ordered In0.5GaAl0.5O3 [No. 15], H in an interstitial position / r²SCAN, against HSE06's band edges / ΔE_form(H_i, q = +1, E_F = E_VBM) for a H2 gas reservoir: -2.36 eV
inverse spinel zinc orthostannate [No. 74], H in an interstitial position / r²SCAN, against HSE06's band edges / ΔE_form(H_i, q = +1, E_F = E_VBM) for a H2 gas reservoir: -1.37 eV
triclinic tungsten trioxide [No. 2], H in an interstitial position / r²SCAN, against HSE06's band edges / ΔE_form(H_i, q = +1, E_F = E_VBM) for a H2 gas reservoir: -2.42 eV